DFT results

We ran ωB97M-V/SMD//B3LYP-D4 with no outer waters on aqueous [Zr(C2H5O2)(OH)(H2O)5]²⁺ (distorted capped octahedral, singlet, ligand bound by 1 alcohol O, protonated at alcohol O; ligand, in any protonation state: ethylene glycol) and found that its partial charge on Zr from IAO population analysis is 1.78 e, its intrinsic atomic orbital charge on the ethylene glycol ligand is -0.20 e, its average intrinsic atomic orbital (IAO) charge per coordinated water molecule is 0.17 e, its hydroxo ligand charge q(OH) from IAO population analysis is -0.43 e and its IAO charge on the most positive H is 0.446 e.